| compound | space group | system | method | near-Fermi-level density of states (DOS, window half-width ≈ 0.2 eV) [states/eV per atom] |
|---|---|---|---|---|
| TiRu₅Si₄ | P4/mmm | (110)-oriented surface, 6.2 Å film | r²SCAN+SOC | 0.559 |
| WPt5Zn4 | P4/mmm | (110) surface, 3.9 Å film | r2SCAN | 0.608 |